Calculated properties

In5Al2SiSb6 (P1), close pair
functional: hybrid DFT (HSE06)
theoretical E_LUMO − E_HOMO: 0.000 eV

monoclinic monocalcium aluminate (No. 11), substitutional hydrogen impurity at the oxygen site (H_O) (site 3 of 4), 12.5% H
functional: GW (G0W0 from HSE06)
remark: doubtful
theoretical E_LUMO − E_HOMO: 0.915 eV

tetragonal copper iron selenide (No. 111)
functional: N12
theoretical E_LUMO − E_HOMO: 0.000 eV

In2Ga4As3Sb3 (P31m), Sn substituting for As, 1 in 9
functional: DFT (r2SCAN)
theoretical E_LUMO − E_HOMO: 0.000 eV

pyrochlore calcium pyrotantalate, substitutional nickel impurity at the calcium site (Ni_Ca), 1 in 8
functional: DFT (r2SCAN)
theoretical E_LUMO − E_HOMO: 1.616 eV

monoclinic InGaAsSb (No. 8), neutral indium-on-antimony antisite defect (In_Sb) (next to 2 Ga and 2 In), 36-atom cell
functional: r2SCAN+rVV10
theoretical E_LUMO − E_HOMO: 0.000 eV

trigonal RbCaVCl₆ (No. 149)
functional: Hartree-Fock
theoretical E_LUMO − E_HOMO: 13.13 eV

orthorhombic In₈N₃As₅ (No. 25), substitutional phosphorus impurity at the arsenic site (P_As) (site 1 of 3), 1 in 10
functional: r2SCAN+D3(BJ)
theoretical E_LUMO − E_HOMO: 0.000 eV